- ZnAl₂SnAs₄ (zinc aluminum tin arsenide) [#82], carriers: electrons: a model fitted to full electron-phonon transport (PBEsol, on bands fitted to HSE06's, with spin-orbit coupling) (remark: not converged) peak power factor with electrons 43 μW/(cm K²)